Relaxed structures from a DFT study of interstitial O at the C core of the 90° Shockley partial in SiC (F-43m)

They can include metastable forms and reference structures, such as a clean host or a free molecule. Learned potentials proposed many of the starting structures, and made any amorphous part.

The defect in the perfect supercell (C288OSi288, charge -1), relaxed in r2SCAN:
577
Lattice="16.0065 -15.0911 0 16.0065 15.0911 0 0 0 12.3218" pbc="T T T"
Si 17.787 -12.567 -0.001
C 17.787 -10.684 -0.001
Si 14.227 -10.053 -0.001
Si 19.566 -10.059 -0.001
C 8.887 -8.17 -0.001
C 14.228 -8.17 -0.001
C 19.568 -8.174 0
Si 10.667 -7.544 -0.001
Si 16.008 -7.545 -0.001
Si 21.347 -7.546 0
C 10.668 -5.66 -0.001
C 16.008 -5.662 -0.001
C 21.348 -5.66 0
Si 7.108 -5.033 -0.001
Si 12.447 -5.035 -0.001
Si 17.788 -5.034 0
Si 23.127 -5.03 0.002
C 12.448 -3.152 -0.001
C 7.108 -3.149 -0.001
C 17.787 -3.15 0
C 23.124 -3.142 0
Si 8.887 -2.524 -0.001
Si 14.228 -2.527 -0.001
Si 19.565 -2.519 0
C 3.554 -0.628 -0.001
C 8.886 -0.642 -0.001
C 19.564 -0.633 0
Si 5.331 -0.003 -0.001
Si 21.341 -0.001 0
C 5.331 1.883 -0.001
C 21.34 1.886 -0.001
Si 7.109 2.506 0
Si 23.117 2.519 -0.001
C 23.116 4.404 -0.001
Si 8.887 5.015 0.002
Si 19.559 5.026 -0.001
Si 24.894 5.037 -0.001
C 8.899 6.91 0.002
Si 10.692 7.519 0.017
Si 16 7.53 0.009
Si 21.336 7.544 -0.001
C 10.698 9.44 0.011
C 16 9.428 0.005
C 21.336 9.43 -0.001
Si 17.783 10.059 -0.001
C 17.78 11.95 0
Si 15.118 -12.561 1.54
C 15.118 -10.679 1.54
C 20.454 -10.688 1.54
Si 11.557 -10.053 1.54
Si 16.898 -10.056 1.54
C 11.557 -8.169 1.54
C 16.898 -8.172 1.54
C 22.237 -8.175 1.54
Si 13.338 -7.545 1.54
Si 18.678 -7.546 1.54
C 7.998 -5.66 1.54
C 13.338 -5.661 1.54
C 18.678 -5.661 1.54
C 24.02 -5.657 1.54
Si 9.777 -5.035 1.54
Si 15.118 -5.036 1.54
Si 20.458 -5.032 1.54
Si 25.802 -5.02 1.541
C 9.777 -3.151 1.54
C 15.118 -3.152 1.54
C 4.439 -3.148 1.539
C 20.455 -3.146 1.54
C 25.792 -3.128 1.54
Si 6.217 -2.523 1.54
Si 11.557 -2.528 1.54
Si 16.898 -2.525 1.54
Si 22.234 -2.515 1.54
Si 27.556 -2.455 1.54
C 0.898 -0.6 1.539
C 6.215 -0.64 1.54
C 11.557 -0.646 1.54
C 16.897 -0.64 1.54
C 22.231 -0.628 1.54
C 27.558 -0.581 1.539
Si 2.672 0.013 1.54
Si 7.992 -0.02 1.54
Si 13.338 -0.024 1.54
Si 18.674 -0.007 1.54
Si 24.009 0.006 1.54
Si 29.343 0.03 1.539
C 2.67 1.896 1.54
C 7.983 1.857 1.54
C 13.338 1.856 1.54
C 18.672 1.88 1.54
C 24.007 1.893 1.54
C 29.343 1.91 1.54
Si 4.447 2.518 1.54
Si 9.757 2.465 1.54
Si 15.12 2.478 1.54
Si 20.45 2.512 1.54
Si 25.783 2.529 1.54
C 9.736 4.326 1.54
C 15.12 4.358 1.54
C 20.448 4.399 1.54
C 25.783 4.412 1.54
Si 11.506 4.893 1.54
Si 6.226 5.029 1.54
Si 16.894 5.011 1.54
Si 22.227 5.03 1.54
C 11.485 6.71 1.539
C 16.895 6.901 1.539
C 22.226 6.916 1.54
Si 13.314 7.099 1.545
Si 8.012 7.544 1.54
Si 18.671 7.54 1.54
Si 24.004 7.546 1.54
C 18.669 9.427 1.539
C 13.35 9.914 1.537
Si 20.448 10.057 1.539
Si 15.176 10.156 1.539
C 15.134 12.026 1.539
Si 16.907 12.613 1.539
O 12.861 8.608 1.609
Si 16.009 -15.069 3.08
C 16.008 -13.188 3.08
Si 17.787 -12.568 3.08
C 12.447 -10.677 3.08
C 17.787 -10.684 3.08
Si 14.227 -10.053 3.08
Si 19.566 -10.059 3.08
C 8.887 -8.17 3.08
C 14.228 -8.17 3.08
C 19.568 -8.174 3.08
Si 10.667 -7.544 3.08
Si 16.008 -7.545 3.08
Si 21.347 -7.546 3.08
C 10.668 -5.66 3.08
C 16.008 -5.662 3.08
C 21.348 -5.66 3.08
Si 7.108 -5.033 3.08
Si 12.448 -5.035 3.08
Si 17.788 -5.035 3.08
Si 23.127 -5.03 3.078
C 12.448 -3.152 3.081
C 7.108 -3.149 3.08
C 17.787 -3.15 3.08
C 23.124 -3.142 3.08
C 28.428 -3.013 3.121
Si 3.553 -2.515 3.08
Si 8.887 -2.524 3.08
Si 14.228 -2.528 3.081
Si 19.565 -2.519 3.08
Si 24.9 -2.506 3.082
C 3.553 -0.628 3.08
C 8.886 -0.642 3.08
C 14.228 -0.645 3.082
C 19.564 -0.633 3.08
C 24.898 -0.618 3.081
C 30.235 -0.589 3.083
Si 5.331 -0.003 3.08
Si 10.665 -0.021 3.082
Si 16.007 -0.018 3.082
Si 21.341 -0.001 3.08
Si 26.67 0.029 3.085
C 5.331 1.883 3.081
C 10.663 1.858 3.081
C 16.008 1.864 3.084
C 21.34 1.886 3.08
C 26.672 1.909 3.082
Si 7.109 2.506 3.08
Si 12.447 2.471 3.087
Si 17.783 2.504 3.081
Si 23.117 2.519 3.08
Si 28.452 2.532 3.081
C 12.447 4.344 3.087
C 7.109 4.395 3.081
C 17.782 4.391 3.082
C 23.116 4.404 3.08
Si 14.243 4.94 3.108
Si 8.887 5.016 3.079
Si 19.559 5.026 3.081
Si 24.894 5.037 3.08
C 14.254 6.807 3.106
C 8.899 6.911 3.078
C 19.558 6.913 3.08
Si 10.692 7.523 3.061
Si 16 7.525 3.07
Si 21.336 7.544 3.08
C 10.692 9.446 3.072
C 15.997 9.425 3.072
C 21.336 9.43 3.08
Si 17.782 10.058 3.079
Si 12.426 10.227 3.122
C 17.78 11.95 3.078
Si 14.225 12.626 3.088
Si 15.116 -12.565 4.621
C 15.117 -10.681 4.621
C 20.452 -10.69 4.621
Si 11.556 -10.053 4.621
Si 16.897 -10.057 4.621
C 11.557 -8.169 4.621
C 16.898 -8.173 4.62
C 22.235 -8.176 4.62
Si 13.338 -7.545 4.621
Si 18.678 -7.547 4.62
C 7.998 -5.659 4.62
C 13.338 -5.661 4.621
C 18.678 -5.662 4.62
C 24.016 -5.66 4.619
Si 9.778 -5.033 4.621
Si 15.119 -5.036 4.621
Si 20.457 -5.033 4.62
Si 25.794 -5.027 4.614
C 15.118 -3.152 4.621
C 4.441 -3.145 4.62
C 9.778 -3.15 4.621
C 20.455 -3.146 4.62
C 25.786 -3.132 4.625
Si 6.22 -2.518 4.62
Si 11.558 -2.526 4.621
Si 16.898 -2.525 4.621
Si 22.233 -2.515 4.62
Si 27.547 -2.453 4.647
C 0.886 -0.622 4.619
C 6.221 -0.632 4.62
C 11.558 -0.643 4.622
C 16.898 -0.64 4.622
C 22.23 -0.628 4.62
C 27.552 -0.58 4.638
Si 2.666 0.002 4.62
Si 8 -0.007 4.62
Si 13.339 -0.021 4.625
Si 18.674 -0.007 4.621
Si 24.007 0.006 4.622
Si 29.339 0.025 4.625
C 2.666 1.889 4.62
C 8 1.879 4.62
C 13.341 1.859 4.627
C 18.673 1.88 4.622
C 24.006 1.892 4.621
C 29.342 1.906 4.623
Si 4.445 2.515 4.621
Si 9.78 2.503 4.62
Si 15.122 2.48 4.632
Si 20.451 2.513 4.621
Si 25.782 2.53 4.623
C 9.781 4.391 4.618
C 15.128 4.356 4.643
C 20.449 4.399 4.621
C 25.783 4.413 4.621
Si 6.225 5.028 4.621
Si 11.562 5.011 4.616
Si 16.896 5.019 4.624
Si 22.227 5.031 4.62
C 11.565 6.904 4.612
C 16.89 6.911 4.619
C 22.226 6.917 4.62
Si 8.01 7.542 4.616
Si 13.334 7.537 4.597
Si 18.669 7.542 4.62
Si 24.004 7.547 4.62
C 13.335 9.443 4.591
C 18.669 9.431 4.62
Si 15.112 10.068 4.611
Si 20.448 10.059 4.62
C 15.112 11.958 4.616
Si 16.892 12.582 4.619
Si 16.003 -15.085 6.16
C 16.004 -13.199 6.16
Si 17.783 -12.573 6.161
C 12.446 -10.679 6.161
C 17.785 -10.688 6.161
Si 14.226 -10.055 6.161
Si 19.564 -10.061 6.161
C 8.887 -8.169 6.16
C 14.228 -8.172 6.161
C 19.567 -8.176 6.161
Si 10.667 -7.542 6.161
Si 16.008 -7.547 6.161
Si 21.346 -7.548 6.16
C 10.668 -5.659 6.161
C 16.009 -5.663 6.161
C 21.346 -5.661 6.16
Si 7.109 -5.03 6.16
Si 12.448 -5.034 6.161
Si 17.788 -5.036 6.161
Si 23.125 -5.032 6.16
C 12.449 -3.151 6.161
C 17.788 -3.152 6.161
C 7.11 -3.145 6.16
C 23.119 -3.144 6.162
C 28.45 -3.132 6.161
Si 3.552 -2.514 6.16
Si 8.889 -2.519 6.16
Si 14.229 -2.526 6.162
Si 19.565 -2.52 6.16
Si 24.894 -2.509 6.163
C 3.554 -0.628 6.16
C 8.89 -0.634 6.161
C 14.23 -0.643 6.163
C 19.564 -0.634 6.161
C 24.894 -0.621 6.163
C 30.23 -0.619 6.16
Si 5.332 -0.001 6.16
Si 10.669 -0.008 6.161
Si 16.009 -0.017 6.165
Si 21.34 -0.001 6.16
Si 26.666 0.028 6.17
C 5.334 1.885 6.16
C 10.67 1.878 6.161
C 16.011 1.866 6.169
C 21.34 1.886 6.16
C 26.669 1.909 6.166
Si 7.113 2.512 6.16
Si 12.449 2.503 6.161
Si 17.785 2.507 6.163
Si 23.116 2.519 6.16
Si 28.45 2.529 6.163
C 7.115 4.398 6.16
C 12.45 4.391 6.16
C 17.785 4.395 6.163
C 23.116 4.405 6.16
Si 8.894 5.026 6.159
Si 14.226 5.022 6.162
Si 19.561 5.028 6.161
Si 24.893 5.039 6.16
C 8.897 6.913 6.159
C 14.223 6.916 6.152
C 19.558 6.915 6.161
Si 10.675 7.542 6.155
Si 16 7.546 6.157
Si 21.336 7.546 6.16
C 10.673 9.431 6.157
C 16 9.435 6.155
C 21.337 9.432 6.16
Si 12.448 10.066 6.152
Si 17.779 10.063 6.159
C 17.78 11.95 6.159
Si 14.222 12.585 6.16
Si 15.114 -12.57 7.701
C 15.116 -10.685 7.7
C 20.454 -10.691 7.701
Si 11.556 -10.052 7.701
Si 16.896 -10.06 7.701
C 11.557 -8.169 7.7
C 16.897 -8.175 7.701
C 22.236 -8.177 7.701
Si 7.998 -7.542 7.7
Si 13.338 -7.545 7.701
Si 18.677 -7.548 7.701
C 7.998 -5.658 7.7
C 13.338 -5.661 7.701
C 18.678 -5.663 7.701
C 24.014 -5.661 7.701
Si 9.778 -5.031 7.7
Si 15.119 -5.037 7.701
Si 20.457 -5.034 7.701
Si 25.792 -5.031 7.7
C 15.119 -3.153 7.701
C 4.441 -3.144 7.7
C 9.779 -3.146 7.7
C 20.453 -3.147 7.701
C 25.787 -3.141 7.701
Si 6.221 -2.516 7.7
Si 11.559 -2.521 7.701
Si 16.899 -2.526 7.701
Si 22.23 -2.516 7.701
Si 27.563 -2.506 7.701
C 0.885 -0.625 7.7
C 6.222 -0.63 7.7
C 11.56 -0.636 7.701
C 16.9 -0.643 7.701
C 22.228 -0.629 7.701
C 27.56 -0.616 7.7
Si 2.665 0.001 7.7
Si 8.001 -0.004 7.701
Si 13.34 -0.011 7.701
Si 18.676 -0.007 7.701
Si 24.004 0.006 7.701
Si 29.34 0.009 7.7
C 2.666 1.888 7.7
C 8.002 1.883 7.701
C 13.34 1.876 7.701
C 18.675 1.88 7.701
C 24.004 1.893 7.701
C 29.341 1.896 7.7
Si 4.446 2.514 7.701
Si 9.782 2.509 7.701
Si 15.118 2.504 7.701
Si 20.452 2.513 7.701
Si 25.779 2.534 7.701
C 9.783 4.396 7.701
C 15.116 4.396 7.701
C 20.45 4.4 7.701
C 25.781 4.416 7.7
Si 6.227 5.028 7.701
Si 11.562 5.024 7.7
Si 16.893 5.027 7.701
Si 22.227 5.032 7.701
C 11.562 6.913 7.7
C 16.889 6.916 7.701
C 22.226 6.918 7.7
Si 8.009 7.542 7.701
Si 13.338 7.544 7.699
Si 18.668 7.545 7.7
C 13.337 9.435 7.698
C 18.668 9.433 7.7
Si 15.115 10.065 7.7
Si 20.447 10.061 7.7
C 15.113 11.953 7.7
Si 16.891 12.579 7.7
Si 16.003 -15.085 9.241
C 16.004 -13.199 9.241
Si 17.783 -12.573 9.241
C 12.446 -10.679 9.239
C 17.785 -10.688 9.241
Si 14.226 -10.055 9.24
Si 19.564 -10.061 9.241
C 8.887 -8.169 9.241
C 14.228 -8.172 9.24
C 19.567 -8.176 9.241
Si 10.667 -7.542 9.24
Si 16.008 -7.547 9.241
Si 21.346 -7.548 9.242
C 10.668 -5.659 9.24
C 16.009 -5.663 9.241
C 21.347 -5.661 9.242
Si 7.109 -5.03 9.24
Si 12.448 -5.034 9.24
Si 17.788 -5.036 9.241
Si 23.126 -5.032 9.242
C 12.449 -3.151 9.24
C 17.788 -3.152 9.242
C 7.11 -3.145 9.24
C 23.12 -3.144 9.241
C 28.451 -3.132 9.24
Si 3.552 -2.514 9.241
Si 8.889 -2.519 9.241
Si 14.229 -2.526 9.239
Si 19.565 -2.52 9.242
Si 24.895 -2.51 9.239
C 3.554 -0.628 9.241
C 8.89 -0.634 9.241
C 14.23 -0.643 9.239
C 19.564 -0.634 9.242
C 24.894 -0.621 9.239
C 30.23 -0.619 9.241
Si 5.333 -0.001 9.241
Si 10.669 -0.008 9.241
Si 16.009 -0.015 9.238
Si 21.34 -0.001 9.241
Si 26.666 0.027 9.232
C 5.334 1.885 9.241
C 10.67 1.878 9.241
C 16.011 1.868 9.235
C 21.34 1.886 9.241
C 26.669 1.908 9.235
Si 7.113 2.512 9.241
Si 12.45 2.503 9.24
Si 17.785 2.508 9.239
Si 23.116 2.519 9.241
Si 28.45 2.529 9.238
C 7.115 4.398 9.241
C 12.45 4.391 9.241
C 17.784 4.396 9.239
C 23.116 4.405 9.241
Si 8.894 5.026 9.242
Si 14.226 5.023 9.24
Si 19.56 5.029 9.24
Si 24.893 5.039 9.241
C 8.897 6.913 9.243
C 14.223 6.917 9.249
C 19.558 6.915 9.24
Si 10.675 7.542 9.244
Si 16 7.546 9.244
Si 21.336 7.546 9.241
C 10.674 9.431 9.244
C 16 9.435 9.244
C 21.337 9.432 9.24
Si 12.448 10.066 9.244
Si 17.779 10.063 9.241
C 17.78 11.95 9.241
Si 14.223 12.585 9.24
Si 15.116 -12.565 10.78
C 15.117 -10.681 10.78
C 20.453 -10.69 10.78
Si 11.556 -10.053 10.78
Si 16.897 -10.057 10.781
C 11.557 -8.169 10.78
C 16.898 -8.173 10.781
C 22.236 -8.176 10.782
Si 13.338 -7.545 10.781
Si 18.678 -7.547 10.781
C 7.998 -5.659 10.781
C 13.338 -5.661 10.781
C 18.678 -5.662 10.782
C 24.018 -5.66 10.784
Si 9.778 -5.033 10.781
Si 15.118 -5.036 10.781
Si 20.458 -5.033 10.782
Si 25.797 -5.029 10.789
C 15.118 -3.152 10.78
C 4.442 -3.145 10.78
C 9.778 -3.149 10.78
C 20.455 -3.147 10.782
C 25.787 -3.134 10.778
Si 6.221 -2.518 10.781
Si 11.558 -2.525 10.78
Si 16.898 -2.525 10.781
Si 22.233 -2.515 10.782
Si 27.548 -2.454 10.755
C 0.886 -0.622 10.781
C 6.221 -0.632 10.781
C 11.558 -0.642 10.779
C 16.898 -0.64 10.78
C 22.23 -0.628 10.781
C 27.553 -0.581 10.764
Si 2.666 0.003 10.781
Si 8 -0.007 10.781
Si 13.339 -0.02 10.778
Si 18.675 -0.007 10.781
Si 24.007 0.006 10.78
Si 29.34 0.025 10.776
C 2.666 1.889 10.781
C 8 1.879 10.781
C 13.341 1.86 10.775
C 18.673 1.88 10.78
C 24.006 1.892 10.78
C 29.342 1.906 10.778
Si 4.445 2.515 10.781
Si 9.78 2.503 10.782
Si 15.121 2.483 10.771
Si 20.451 2.513 10.781
Si 25.782 2.529 10.778
C 9.781 4.391 10.783
C 15.126 4.362 10.762
C 20.449 4.4 10.781
C 25.783 4.413 10.78
Si 6.225 5.028 10.781
Si 11.561 5.011 10.784
Si 16.895 5.02 10.778
Si 22.227 5.031 10.781
C 11.564 6.904 10.787
C 16.889 6.912 10.783
C 22.226 6.917 10.781
Si 8.01 7.542 10.785
Si 13.332 7.54 10.801
Si 18.668 7.543 10.781
Si 24.004 7.548 10.781
C 13.336 9.443 10.804
C 18.669 9.431 10.78
Si 15.113 10.068 10.787
Si 20.448 10.06 10.78
C 15.112 11.959 10.784
Si 16.893 12.582 10.782
Si 16.009 -15.069 12.32
C 16.008 -13.188 12.32
C 12.447 -10.677 12.32
C 28.431 -3.016 12.282
Si 3.553 -2.515 12.321
Si 24.9 -2.506 12.32
C 14.228 -0.645 12.32
C 24.898 -0.618 12.32
C 30.235 -0.589 12.318
Si 10.666 -0.021 12.32
Si 16.007 -0.018 12.32
Si 26.67 0.029 12.316
C 10.664 1.859 12.32
C 16.008 1.865 12.318
C 26.672 1.909 12.319
Si 12.447 2.472 12.315
Si 17.783 2.505 12.32
Si 28.452 2.532 12.319
C 12.447 4.346 12.315
C 7.109 4.394 12.321
C 17.782 4.392 12.32
Si 14.24 4.947 12.297
C 14.247 6.824 12.301
C 19.558 6.913 12.321
Si 12.428 10.224 12.274
Si 14.226 12.626 12.313
